Calculated properties

optB88-vdW gives cubic AlCuCo (F-43m) a D(E) averaged from about 0.2 eV below to about 0.2 eV above E_F of 0.846 states/eV per atom and a mean magnitude of the group velocity on the Fermi surface of 2.970 10⁵ m/s.

PBEsol predicts that VBAsO (P4/nmm) has a D(E) averaged from about 0.2 eV below to about 0.2 eV above E_F of 0.449 states/eV per atom, a spin polarization near E_F of 66.66 % and a maximum spin magnetic moment on a single atom of 2.186 μ_B.

AM05 predicts that orthorhombic In4NAs3 (Pmm2) (biaxially strained by +1.5% in the (001) plane, cell otherwise fixed) has a D(E) averaged from about 0.2 eV below to about 0.2 eV above E_F of 0.040 states/eV per atom.

r2SCAN gives cubic Hf4BC3 (Pm-3m) (+0.8% strain applied along the [111] axis) a D(E) averaged from about 0.2 eV below to about 0.2 eV above E_F of 0.255 states/eV per atom, a strain energy of 0.917 meV atom⁻¹ and an axial stress under uniaxial loading (tensile positive) of 3.042 GPa.

LDA gives cubic InCu4Li (F-43m) a D(E) averaged from about 0.2 eV below to about 0.2 eV above E_F of 0.428 states/eV per atom.

PBEsol predicts that Ta6GeSb (Pm-3) has a D(E) averaged from about 0.2 eV below to about 0.2 eV above E_F of 0.898 states/eV per atom, a modulus of rigidity (Hill average) of 74.87 GPa, a Young's modulus E in the Hill approximation of 200.0 GPa, an elastic stiffness constant C11 of 356.4 GPa, an elastic stiffness constant C12 of 126.4 GPa and an elastic stiffness constant C44 of 55.80 GPa.

HSE12s gives tetragonal AlAgRhTi (I-4m2) a D(E) averaged from about 0.2 eV below to about 0.2 eV above E_F of 0.669 states/eV per atom and a mean magnitude of the group velocity on the Fermi surface of 3.217 10⁵ m/s.

v2-sregTM gives hexagonal InZnNi6 (P-6m2) a D(E) averaged from about 0.2 eV below to about 0.2 eV above E_F of 0.916 states/eV per atom, a spin polarization near E_F of -62.12 % and a maximum spin magnetic moment on a single atom of 0.385 μ_B.

r2SCAN predicts that monoclinic NiAl (C2/m) (biaxially strained by +3% in the (001) plane, cell otherwise fixed) has a D(E) averaged from about 0.2 eV below to about 0.2 eV above E_F of 0.426 states/eV per atom, a strain energy of 24.43 meV atom⁻¹ and a ⟨σ_∥⟩ (tension positive) of 9.809 GPa.

HSE06 predicts that Nb2Mn (I4/mmm) has a D(E) averaged from about 0.2 eV below to about 0.2 eV above E_F of 0.361 states/eV per atom, a mean magnitude of the group velocity on the Fermi surface of 6.821 10⁵ m/s, a modulus of rigidity (Hill average) of 98.41 GPa, a Young's modulus E in the Hill approximation of 255.9 GPa, an elastic stiffness constant C11 of 377.4 GPa and an elastic stiffness constant C12 of 128.9 GPa.

MS-PBEl predicts that ZrMnIr (Imma) (+1.5% biaxial strain in the (001) plane) has a D(E) averaged from about 0.2 eV below to about 0.2 eV above E_F of 0.878 states/eV per atom and a maximum spin magnetic moment on a single atom of 2.826 μ_B.

v2-sregTM gives CaAg (Pm-3m) a D(E) averaged from about 0.2 eV below to about 0.2 eV above E_F of 0.771 states/eV per atom and a mean magnitude of the group velocity on the Fermi surface of 6.128 10⁵ m/s.